Calculated properties

orthorhombic AuAlS₂ (Pccm, #49) by r2SCAN+D3(BJ) => calculated electronic band gap 1.65 eV
rhombohedral NaAg₂InCl₆ (R3, #146), -4.5% biaxial strain in the (0001) plane by HSE06 => calculated electronic band gap 3.17 eV
hexagonal aluminum antimonide (AlSb) (P6₃/mmc, #194), +2% biaxial strain in the (0001) plane by MACE-MPA-0 (machine-learned potential) => strain energy 2.747 meV atom⁻¹, avg. in-plane stress (+ = tension) 0.905 GPa
monoclinic MgSn₅Te₆ (C2/m, #12) by PET-OMat-S (machine-learned potential) => volume 32.0 Å^3/atom
Ag2CuIn (P4/mmm) by HSE06 => volume 17.3 Å^3/atom
rhombohedral InAu₂Sb (R-3m, #166) by HSE06 => lowest ω_opt(Γ) (< 0 if imaginary) 75.83 cm^-1
V₂CSn MAX phase by r2SCAN => near-Fermi-level density of states (DOS, window half-width ≈ 0.2 eV) 0.677 states/eV per atom
tetragonal Zn₂BC₂ (I4/mmm, #139) by PBEsol (remark: without LO-TO splitting) => highest phonon wavenumber at q = 0 (without LO–TO splitting) 1509 cm^-1
cubic ZrMoZn₄ (F-43m, #216), -0.5% biaxial strain in the (111) plane by r2SCAN (remark: without LO-TO splitting) => highest phonon wavenumber at q = 0 (without LO–TO splitting) 325 cm^-1
MgAl2HfO6 (R3) by SevenNet-l3i5 (machine-learned potential) => Voigt–Reuss–Hill shear modulus 94.52 GPa, VRH Young's modulus 241.2 GPa, second-order elastic constant C11 345.8 GPa, second-order elastic constant C12 152.7 GPa, second-order elastic constant C13 93.97 GPa, second-order elastic constant C33 267.7 GPa
orthorhombic BaSrMg₄ (Imm2, #44) by r2SCAN+D3(BJ)+SOC => volume 33.8 Å^3/atom
tetragonal CoNi₂Ga (P4/mmm, #123) by HSE06 => net spin moment 0.71 Bohr magnetons per atom
rhombohedral Si₃Ge₃N₈ (R-3m, #166), on the lattice of Zr3Si3N8 by r2SCAN (remark: without LO-TO splitting) => highest phonon wavenumber at q = 0 (without LO–TO splitting) 715 cm^-1
monoclinic Ge₃SiC₄ (Pm, #6) by SOGGA => ΔH_f 0.74 eV atom⁻¹
triclinic Sn₂AuI₇ (P-1, #2) by r2SCAN => ΔH_f -0.51 eV atom⁻¹
CdHgSe2 (I-42d) by PBEsol => lowest ω_opt(Γ) (< 0 if imaginary) 24.44 cm^-1
monoclinic MgCdCl₂ (C2/m, #12) by HSE06 => volume 30.3 Å^3/atom
monoclinic Ca₂SnPb₃Te₆ (C2, #5) by optB88-vdW (remark: doubtful: it includes the strain energy of another functional's geometry) => ΔH_f -0.84 eV atom⁻¹
monoclinic Cs₂Ga₂SeTe₃ (C2, #5) by SevenNet-l3i5 (machine-learned potential) => ΔH_f -0.77 eV atom⁻¹
tetragonal PtAu (P4/nmm, #129) by HISS+SOC => calculated electronic band gap 0.00 eV [experimental value: Au0.5Pt0.5 (alloy): band gap = 0 eV (metallic, no gap)]
tetragonal La₃AuN₃ (P4/mmm, #123) by r2SCAN => intrinsic resistivity at 300 K 25.9 uOhm cm
cubic AgCuSb (F-43m, #216), -1.5% biaxial strain in the (001) plane by LDA => calculated electronic band gap 0.00 eV
rhombohedral AuGaO₂ (R-3m, #166), at 20 GPa by HSE06 => a 2.898 Å, unit-cell parameter c 18.08 Å, D_calc 11.31 g/cm³, average nearest-neighbor distance 1.963 Å, shortest O–neighbor distance in the first coordination shell 1.942 Å, d_max from O to its first coordination shell 2.028 Å
rhombohedral Cs₂K₂BeAs₂ (R-3m, #166) by HISS => second-order elastic constant C33 34.13 GPa, second-order elastic constant C44 1.40 GPa, ν_VRH 0.380
CdZn3S3Se (R3m), +3% shear strain between [0001] and [11-20] by HSE06 => average nearest-neighbor distance 2.387 Å, shortest Se–neighbor distance in the first coordination shell 2.441 Å, d_max from Se to its first coordination shell 2.469 Å
cubic Sc₃CPb (Pm-3m, #221), on the lattice of Sc3BPb by AM05 => near-Fermi-level density of states (DOS, window half-width ≈ 0.2 eV) 0.554 states/eV per atom
monoclinic Nb₄NiRu (P2/m, #10) by HSE06 => calculated electronic band gap 0.00 eV
monoclinic ScInAlGaN₄ (Cm, #8) by LAK => calculated electronic band gap 2.69 eV
cubic Y₆SnSiC₂ (Fm-3m, #225) by HSE06 => K_0 89 GPa
La3Te2S (P-3m1), at 2 GPa by LDA => volume 28.3 Å^3/atom
La3Pb2Ga (P-3m1) by PET-MAD-S 1.6 (machine-learned potential) (remark: doubtful: the cell is unstable against strain in DFT) => second-order elastic constant C11 54.30 GPa, second-order elastic constant C12 48.41 GPa, second-order elastic constant C13 37.49 GPa, second-order elastic constant C33 50.82 GPa, second-order elastic constant C44 -8.63 GPa
tetragonal Ir₄Ga₃Zn (P4/mmm, #123) by HSE06 => calculated electronic band gap 0.00 eV